Computed values

cubic FeCu3Se4 in P-43m
functional: r2SCAN
magnetic moment: 0.38 μB per atom

Ca8Sn2Ge in C2/m
functional: r2SCAN
magnetic moment: 0.25 μB per atom

rhombohedral Sc5C in R-3m
functional: r2SCAN
magnetic moment: 0.39 μB per atom

rhombohedral MnAg3Na3Cl8 in R-3m
functional: r²SCAN+U
magnetic moment: 0.00 μB per atom

tetragonal IrNa2KO4 in I-4
functional: r2SCAN
magnetic moment: 0.25 μB per atom

MgFe6Ge6 in P6/mmm
functional: r2SCAN
magnetic moment: 0.00 μB per atom

monoclinic RuLi5O5 in C2/m
functional: r2SCAN
magnetic moment: 0.00 μB per atom

VCoRh in Cm
functional: r2SCAN
magnetic moment: 0.20 μB per atom

Hf2VGa2 in P4/mbm
functional: r2SCAN
magnetic moment: 0.00 μB per atom

monoclinic VZrO4 in C2/m
functional: r²SCAN+U
magnetic moment: 0.00 μB per atom

monoclinic Nb4FeMnO12 in P2_1
functional: r²SCAN+U
magnetic moment: 0.00 μB per atom

triclinic Co2Fe3SbP6O24 in P1
functional: r²SCAN+U
magnetic moment: 0.03 μB per atom

tetragonal Sn4Pd15Cr in P4/mmm
functional: r2SCAN
magnetic moment: 0.00 μB per atom

Ni12Al3As in P4/mmm
functional: r2SCAN
magnetic moment: 0.00 μB per atom

Ca3Pt6Al2 in Im-3m
functional: r2SCAN
magnetic moment: 0.03 μB per atom

tetragonal Co2FeSc3 in P4/mmm
functional: r2SCAN
magnetic moment: 0.43 μB per atom

cubic Mn7SrO12
functional: r²SCAN+U
magnetic moment: 1.35 μB per atom

monoclinic Pd2Rh3Fe4 in C2/m
functional: r2SCAN
magnetic moment: 1.81 μB per atom

tetragonal RhCs2Cl2F4 in I4/mmm
functional: r2SCAN
magnetic moment: 0.11 μB per atom

tetragonal Am3AlO5 in I4/mcm
functional: r2SCAN
magnetic moment: 2.22 μB per atom

orthorhombic CrTaGe in Pnma
functional: r2SCAN
magnetic moment: 0.00 μB per atom

orthorhombic Ni5CaP2 in Immm
functional: r2SCAN
magnetic moment: 0.07 μB per atom

HfMn2Pt8 in C2/m
functional: r2SCAN
magnetic moment: 0.00 μB per atom

monoclinic MoPbP2O8 in C2/c
functional: r²SCAN+U
magnetic moment: 0.00 μB per atom

rhombohedral MnMgCs2Br6 in R-3m
functional: r²SCAN+U+rVV10
magnetic moment: 0.00 μB per atom

orthorhombic MnLuKS3 in Cmcm
functional: r2SCAN
magnetic moment: 0.00 μB per atom

La4NiS7 in C2/m
functional: r2SCAN
magnetic moment: 0.04 μB per atom

trigonal PtRh2Mn3 in P-3m1
functional: r2SCAN
magnetic moment: 0.00 μB per atom

monoclinic Pu3AgK4O12 in C2/m
functional: r²SCAN+U
magnetic moment: 0.25 μB per atom

monoclinic Co2Cu6Sr5Ba3O24 in Cm
functional: r2SCAN
magnetic moment: 0.02 μB per atom

W3Cr4 in I4/mmm
functional: r2SCAN
magnetic moment: 0.00 μB per atom

monoclinic V2TiNa3O6 in C2/m
functional: r²SCAN+U
magnetic moment: 0.00 μB per atom